Calculated properties

| formula | system | method | Rh-I distance [Å] | shortest Rh-C distance (center to ligand) [Å] | longest Rh-C distance (center to ligand) [Å] | smallest C-Rh-C angle [degrees] | largest C-Rh-C angle [degrees] | smallest C-Rh-I angle [degrees] |
|---|---|---|---|---|---|---|---|---|
| gaseous RhI(CO)3 | name: tricarbonyliodorhodium | ωB97X-D3(BJ) | 2.600 | 1.879 | 1.941 | 94 | 172 | 86 |